First-principles data

rock-salt KF(001) surface, 16.0 Å thick film by WC -> calculated minimum direct band gap 5.369 eV [experiment: bulk KF (NaCl structure, Fm-3m): band gap 11.0 eV (approximate value)]
Be5Cd (No. 155) by PBEsol (remark: doubtful: the cell and its end members may not have kept one structure) -> ΔH_mix from the P63/mmc end members Be and Cd 295.0 meV per atom
VS2, neutral vanadium monovacancy in a sheet, 36-atom host supercell, V-rich regime by SevenNet-l3i5 (machine-learned potential) -> E_form 4.77 eV
SnGeO4 (No. 113), neutral Ge monovacancy, calculated in a cell of 24 atoms by PBEsol -> calculated max. energy gap near EF 1.338 eV, calculated gap between the highest occupied and lowest unoccupied levels 0.000 eV
InAl4As4Sb(010) surface (No. 44), 4.1 Å thick film by PBE -> conduction band minimum below the vacuum level 3.48 eV
GeSi15 (No. 156), P at the Si position (site 1 of 15), 1 of 45 replaced by rSCAN (remark: doubtful) -> cell spin magnetic moment 0.225 Bohr magnetons, highest spin moment of any atom 0.014 Bohr magnetons
AlIn3Se4 (No. 1), isolated sheet, 1-layer slab by PBE0@PBE -> calculated energy gap 3.05 eV
MnP-type NiSi(001) surface (No. 62), 11.0 Å thick film by PBEsol -> γ_surf 2.14 J m⁻²
ScHf5(10-10) surface (No. 189), 9.5 Å thick film by PBEsol -> electron work function 3.29 eV
SrAg4Sb2 (No. 166), Cd at the Ag position (14-fold site), dopant: Cd, 6.25% by PBEsol -> density of states N(E) averaged over approximately EF ± 0.4 eV 0.185 states/eV per atom
WMoN2(110) surface (No. 25), 9.1 Å thick film by LDA (remark: doubtful: it includes the strain energy of another functional's geometry) -> γ_surf 2.40 J m⁻²
NaYS2(11-20) surface (No. 166), 9.8 Å thick film by rSCAN -> ionization potential (IP) 4.98 eV